Computed values

Within r²SCAN+rVV10, C13H14FIN2 [P-1] is found to have an electron m* at 5° relative to [01−1] of 3.9 m0, an electron m* at 12° relative to [011] of 10 m0 and a conduction-band effective mass 7° off the bc-plane normal of 29 m0.